* non-crystalline InGaZnO4, O atom (of a hydroxyl; neighbours Ga at 1.96 Å (which has 5 O), Zn at 2.12 Å (4 O), In at 2.40 Å (5 O); H at 0.996 Å; 1.0 Å from the defect) at interstitial H (charge +1; as a hydroxyl; nearest metals Ga at 2.5 Å, Zn at 2.6 Å, Zn at 2.7 Å, In at 2.7 Å and Zn at 3.1 Å): r2SCAN with half a core hole (remark: such values missed their lab check; a learned potential made the glass) shift of the onset of the O K-edge absorption (relative to the same atom without the defect) 2.17 eV, shift of the centroid of the O K-edge absorption (relative to the same atom without the defect) 1.13 eV
* densified amorphous SiO2, reaction Si-O + HF → Si-F + H-O of one molecule with one Si-O bond, at one 1.64 Å bond picked for a low product, with the attacked Si bonded to 4 O, and the leaving O to 2 Si at an angle of 123° to the bond: r2SCAN+rVV10 (remark: this method missed its lab check on reaction energies; the glass is a bond-switching model) reaction energy (from the free gas and the empty glass, negative if favourable) -1.23 eV